DFT results

- aqueous [Pt(NH3)2(H2O)2]²⁺ ion, singlet, square-planar structure: B3LYP-D4/C-PCM with 12 explicit outer waters ⟨r(Pt–NH₃)⟩ 2.034 Å, mean Pt–O(water) bond distance 2.080 Å, number of H-bonds donated to outer-shell waters 8, hydrogen-bond number N_HB (donor: outer waters, acceptor: solute) 2